First-principles data

gaseous VO2(OH)⁺, doublet, cation of: hydroxodioxovanadium | ωB97X-D3(BJ) | shortest distance from the central vanadium atom to a ligand oxygen atom: 1.527 Å | longest center-to-ligand V–O distance: 1.717 Å | min ∠O-V-O: 103 deg | θ<sub>max</sub>(O–V–O): 113 deg
gaseous VO(OEt)3 | PBE0-D3(BJ) | r<sub>min</sub>(V–O), centre to ligand: 1.565 Å | longest V–O coordination distance at the V center: 1.756 Å | IAO partial charge of the central V atom: 1.49 e | q(V) of the central atom from Bader analysis: 2.28 e